Computed values

formula & case & method & remark & result \\
\hline
a-InGaZnO$_{4}$ at a low density of 5.53 g/cm³ & O atom (bonded to 1 In and 2 Ga; 3.75 Å from the defect) at interstitial H (charge -1; as H on metal; nearest metals In at 1.9 Å, In at 2.0 Å, In at 3.6 Å, In at 3.7 Å and In at 3.7 Å) & r²SCAN & such values missed their lab check; a learned potential made the glass; usually not the lowest form at this charge & C_Q(¹⁷O) 5.37 MHz; EFG tensor asymmetry 0.46 \\
polar orthorhombic (Pca21) ZrO$_{2}$ with Ga on 6.25% of the cation sites and compensating vacancies on 1.56% of the O sites & Zr$_{30}$Ga$_{2}$O$_{63}$ SQS (one configuration), (111) film, in-plane strain 0% biaxial, single domain, long axis labelled 1, polarization axis labelled 3 with its sense taken from the fluorite parent & r²SCAN & not checked against measurements & piezoelectric stress coefficient e$_{33}$ -1.21 C/m2; piezoelectric stress coefficient e$_{31}$ -1.59 C/m2; piezoelectric stress coefficient e$_{32}$ -1.99 C/m2; piezoelectric stress coefficient e$_{15}$ -0.26 C/m2; piezoelectric stress coefficient e$_{24}$ 0.99 C/m2 \\
layered hexagonal AlN co-doped with 16.7 cat% Mg and 8.33 cat% Ta, held flat & ε$_{xx}$ = ε$_{yy}$ = -3% referred to the wurtzite phase's (0001) plane, one SQS realization, Al$_{36}$Mg$_{8}$Ta$_{4}$N$_{48}$ & LDA & not checked against measurements & energy above the wurtzite film 536.2 meV per formula unit \\
N$_{2}$O on an amorphous HfO$_{2}$ film surface with [OH] = 6.7 nm⁻² & adsorbed as the whole molecule, 0.84 per square nanometre & ωB97M-V//r2SCAN+rVV10 & not checked against measurements; one small patch, and a learned potential made the glass & adsorption energy (negative if bound) -0.48 eV \\
S substituting for Al at the Σ9 (221)[1-10] symmetric tilt grain boundary in CsCl-type RuAl & 1.25 solute atoms per nm² & r²SCAN & not checked against measurements & E$_{seg}$ at the most stable site vs. the same site type in bulk RuAl (negative if bound) -0.80 eV \\
the gas-phase dissociative electron attachment e⁻ + PdCl2 → PdCl⁻ + Cl & - & r2SCAN-D4//ωB97X-D3(BJ) & not checked against measurements & E$_{th}$ (thermochemical, 0 K) 0.74 eV \\
the reaction Ni(tmeda)Cl2* + SiCl3* → Ni(tmeda)Cl* + SiCl4* on Ni/Si-terminated NiSi(111) & tmeda: tetramethylethylenediamine & rev-vdW-DF2 & this method puts whole depositions too far uphill & ΔE$_{r}$ (each adsorbed species calculated separately) -0.59 eV \\
gaseous MoO2(OMe) & name: methoxodioxomolybdenum & CCSD(T)//ωB97X-D3(BJ) & not checked against measurements & vertical ionization energy 8.78 eV; adiabatic ionization energy (AIE) 8.53 eV; electron affinity at the fixed neutral geometry 1.59 eV; EA_adiab 1.87 eV; VDE (anion) 1.91 eV \\